First-principles data

We ran DFT (r2SCAN) on the neutral fluorine vacancy (site 2 of 2) in RbBF$_{4}$ in No. 63 (36-atom supercell) and found that its net spin magnetic moment per cell is 1 Bohr magnetons and its maximum atom-resolved spin moment is 0.134 Bohr magnetons.
We ran DFT-PBE on indium incorporated on the titanium sublattice (site 1 of 2) in ordered Hf$_{0.25}$Ti$_{0.75}$O$_{2}$ in No. 21 (substituted fraction x = 1/9) and found that its net spin magnetic moment per cell is 1 Bohr magnetons and its maximum atom-resolved spin moment is 0.557 Bohr magnetons.
We ran DFT-PBEsol on indium incorporated on the germanium sublattice in MgGeO$_{3}$ in No. 12 (doped with 16.7% indium) (remark: doubtful) and found that its net spin magnetic moment per cell is 0.998 Bohr magnetons and its maximum atom-resolved spin moment is 0.342 Bohr magnetons.
When the neutral carbon vacancy in 3C-SiC in No. 216 (32-atom supercell) is calculated with DFT (r2SCAN), the net spin magnetic moment per cell is 2 Bohr magnetons and the maximum atom-resolved spin moment is 0.132 Bohr magnetons.